Simulation summary

Hf5Bi4 in I4/m, -1.6% biaxial strain in the (001) plane by MACE-MPA-0 (machine-learned potential) -> total energy per atom referenced to zero strain 3.709 meV/atom, mean in-plane stress σ∥ (positive = tensile) -1.418 GPa
SrNi2Si2 in I4/mmm, tetragonal by r2SCAN+rVV10 -> electronic DOS in a window of about ±0.2 eV centered on the Fermi energy 0.552 states/eV per atom